According to rev-vdW-DF2, AlCl3 adsorbed on Al/Ni-terminated NiAl(110) precovered with 1.2 iPr-dad per nm² (1.64 nm² cell, iPr-dad: 1,4-diisopropyl-1,4-diazabutadiene) has a d_min(Al–Ni), adsorbate Al to surface Ni of 2.35 Å, a shortest Al_ads–Al_surf distance of 3.03 Å, a d_min(Cl–Al), adsorbate Cl to surface Al of 2.52 Å and a longest Al–Cl bond in the adsorbed species of 2.29 Å.